triclinic In$_2$PbCl$_2$Br$_2$ in #2, Pb-site Sn (SnPb), sublattice concentration 1/5 by DD-RSH-CAM -> calculated widest band gap in the vicinity of the Fermi level 2.961 eV, calculated highest occupied to lowest unoccupied eigenvalue gap 2.961 eV
rhombohedral Sr$_2$Pt$_6$BSb in #166, B-site Ga (GaB), sublattice concentration 1/4 by GGA-PBEsol -> average DOS within approximately ±0.4 eV of the Fermi level 0.433 states/eV per atom
orthorhombic ScZnGaAl in #47, Sc-site Hf (HfSc), sublattice concentration 1/8 by r²SCAN+D3(BJ)-ATM+SOC -> average DOS within approximately ±0.4 eV of the Fermi level 0.284 states/eV per atom
YbTl$_3$, slab model of the (111) surface, roughly 8 angstroms thick by MVS -> work function Φ 3.62 eV